orthorhombic Bi4KS6 (space group Cmcm)
functional: r2SCAN+rVV10
avg. Bader vol. (K): 20.4 Å3
avg. Bader vol. (Bi): 23.4 Å3
avg. Bader vol. (S): 29.3 Å3

triclinic Fe2YB2 (space group P-1)
functional: r2SCAN
avg. Bader vol. (Y): 14.5 Å3
avg. Bader vol. (Fe): 12.7 Å3
avg. Bader vol. (B): 11.2 Å3

monoclinic AuCs3Cl (space group P21/m)
functional: r2SCAN+rVV10
avg. Bader vol. (Cs): 53.7 Å3
avg. Bader vol. (Au): 54.2 Å3
avg. Bader vol. (Cl): 40.2 Å3

Ti6Ir5Pt (space group C2/m)
functional: r2SCAN
avg. Bader vol. (Ti): 9.1 Å3
avg. Bader vol. (Ir): 20.9 Å3
avg. Bader vol. (Pt): 20.6 Å3

trigonal Ru2CaRbO8 (space group P-3m1)
functional: r2SCAN
avg. Bader vol. (Rb): 26.2 Å3
avg. Bader vol. (Ca): 12.1 Å3
avg. Bader vol. (Ru): 12.7 Å3
avg. Bader vol. (O): 19.4 Å3

LiAgMgBr4 (space group Imma)
functional: r2SCAN+rVV10
avg. Bader vol. (Li): 3.9 Å3
avg. Bader vol. (Ag): 24.2 Å3
avg. Bader vol. (Mg): 6.0 Å3
avg. Bader vol. (Br): 36.2 Å3

tetragonal Ru3VSi2 (space group P4/mmm)
functional: r2SCAN
avg. Bader vol. (V): 9.3 Å3
avg. Bader vol. (Ru): 15.8 Å3
avg. Bader vol. (Si): 9.7 Å3

hexagonal ZnAuTi4N2 (space group P-6m2)
functional: r2SCAN
avg. Bader vol. (Ti): 9.8 Å3
avg. Bader vol. (Au): 23.1 Å3
avg. Bader vol. (Zn): 20.6 Å3
avg. Bader vol. (N): 11.3 Å3

trigonal PuMn2RbI8 (space group P-3)
functional: r2SCAN+U
avg. Bader vol. (Rb): 37.0 Å3
avg. Bader vol. (Mn): 16.6 Å3
avg. Bader vol. (Pu): 23.2 Å3
avg. Bader vol. (I): 54.5 Å3

rhombohedral Ga2In2Zn (space group R-3m)
functional: r2SCAN
avg. Bader vol. (Zn): 16.6 Å3
avg. Bader vol. (In): 24.4 Å3
avg. Bader vol. (Ga): 20.1 Å3

orthorhombic Ir5RuNb2 (space group Pbam)
functional: r2SCAN
avg. Bader vol. (Nb): 11.1 Å3
avg. Bader vol. (Ru): 14.2 Å3
avg. Bader vol. (Ir): 16.3 Å3

tetragonal YPS4 (yttrium thiophosphate) (space group I41/acd)
functional: r2SCAN
avg. Bader vol. (Y): 15.0 Å3
avg. Bader vol. (P): 9.8 Å3
avg. Bader vol. (S): 28.2 Å3

orthorhombic SnZnBa2S5 (space group Cmc21)
functional: r2SCAN+rVV10
avg. Bader vol. (Ba): 25.8 Å3
avg. Bader vol. (Zn): 13.6 Å3
avg. Bader vol. (Sn): 15.4 Å3
avg. Bader vol. (S): 29.2 Å3

CsCaAsI6 (space group P312)
functional: r2SCAN+rVV10
avg. Bader vol. (Cs): 40.9 Å3
avg. Bader vol. (Ca): 14.4 Å3
avg. Bader vol. (As): 18.4 Å3
avg. Bader vol. (I): 52.4 Å3

monoclinic Nb2BaLi2O7 (space group C2/m)
functional: r2SCAN
avg. Bader vol. (Li): 3.1 Å3
avg. Bader vol. (Ba): 20.5 Å3
avg. Bader vol. (Nb): 9.0 Å3
avg. Bader vol. (O): 14.2 Å3

rhombohedral MnFe3Sn2P6O24 (space group R3)
functional: r2SCAN+U
avg. Bader vol. (Mn): 10.3 Å3
avg. Bader vol. (Fe): 8.5 Å3
avg. Bader vol. (Sn): 10.9 Å3
avg. Bader vol. (P): 2.8 Å3
avg. Bader vol. (O): 15.1 Å3